Computed values

KZn2(BO3)Cl2 in R32, rhombohedral, hole transport
functional: HSE06 + spin-orbit coupling
Seebeck coefficient at 900 K (doping 1e+18 per cm³): 766 μV/K
Seebeck coefficient at 900 K (doping 1e+19 per cm³): 568 μV/K
Seebeck coefficient at 900 K (doping 1e+20 per cm³): 369 μV/K
Seebeck coefficient at 900 K (doping 1e+21 per cm³): 171 μV/K

Y(NH3)(BH4)3 in Cmc21, holes
functional: r2SCAN + spin-orbit coupling
Seebeck coefficient at 900 K (doping 1e+18 per cm³): 808 μV/K
Seebeck coefficient at 900 K (doping 1e+19 per cm³): 610 μV/K
Seebeck coefficient at 900 K (doping 1e+20 per cm³): 412 μV/K
Seebeck coefficient at 900 K (doping 1e+21 per cm³): 219 μV/K

scheelite-type ScVO4, conduction electrons
functional: r2SCAN + spin-orbit coupling
Seebeck coefficient at 900 K (doping 1e+18 per cm³): -872 μV/K
Seebeck coefficient at 900 K (doping 1e+19 per cm³): -674 μV/K
Seebeck coefficient at 900 K (doping 1e+20 per cm³): -476 μV/K
Seebeck coefficient at 900 K (doping 1e+21 per cm³): -277 μV/K

BaSF in C2/m, holes
functional: HSE06 + spin-orbit coupling
Seebeck coefficient at 900 K (doping 1e+18 per cm³): 804 μV/K
Seebeck coefficient at 900 K (doping 1e+19 per cm³): 605 μV/K
Seebeck coefficient at 900 K (doping 1e+20 per cm³): 406 μV/K
Seebeck coefficient at 900 K (doping 1e+21 per cm³): 205 μV/K

PbZnF6 in R-3, electrons
functional: HSE06 + spin-orbit coupling
Seebeck coefficient at 900 K (doping 1e+18 per cm³): -581 μV/K
Seebeck coefficient at 900 K (doping 1e+19 per cm³): -384 μV/K
Seebeck coefficient at 900 K (doping 1e+20 per cm³): -196 μV/K
Seebeck coefficient at 900 K (doping 1e+21 per cm³): -61 μV/K

Na2Mg(SO3)2·2H2O in P-1, holes
functional: HSE06 + spin-orbit coupling
remark: The holes are so heavy that they may hop rather than move in bands, which the calculation assumes
Seebeck coefficient at 900 K (doping 1e+18 per cm³): 861 μV/K
Seebeck coefficient at 900 K (doping 1e+19 per cm³): 663 μV/K
Seebeck coefficient at 900 K (doping 1e+20 per cm³): 464 μV/K
Seebeck coefficient at 900 K (doping 1e+21 per cm³): 267 μV/K

CaLa2PdO6 in P2_1/c, monoclinic, conduction electrons
functional: r2SCAN + spin-orbit coupling
Seebeck coefficient at 900 K (doping 1e+18 per cm³): -837 μV/K
Seebeck coefficient at 900 K (doping 1e+19 per cm³): -639 μV/K
Seebeck coefficient at 900 K (doping 1e+20 per cm³): -440 μV/K
Seebeck coefficient at 900 K (doping 1e+21 per cm³): -243 μV/K

Bi4TeS5 in C2/m, monoclinic, conduction electrons
functional: HSE06 + spin-orbit coupling
Seebeck coefficient at 900 K (doping 1e+18 per cm³): -161 μV/K
Seebeck coefficient at 900 K (doping 1e+19 per cm³): -208 μV/K
Seebeck coefficient at 900 K (doping 1e+20 per cm³): -154 μV/K